| Formula | System | Functional | Remark | Binding energy (positive if bound) relative to interstitial F 5.4 Å into the amorphous In3GaZn2O8 (Fermi level at the VBM of amorphous In3GaZn2O8) [eV] | Binding energy (positive if bound) relative to interstitial F 5.4 Å into the amorphous In3GaZn2O8 (Fermi level at mid-gap of amorphous In3GaZn2O8) [eV] | Binding energy (positive if bound) relative to interstitial F 5.4 Å into the amorphous In3GaZn2O8 (Fermi level at the CBM of amorphous In3GaZn2O8) [eV] |
|---|---|---|---|---|---|---|
| an O vacancy with added F near the interface of amorphous HfO2 on amorphous In3GaZn2O8 | 6.4 Å into the amorphous In3GaZn2O8 from interface 1 | r2SCAN | one site in one model; a lower structure may be missing; not checked against measurements | 0.79 | 1.59 | 1.59 |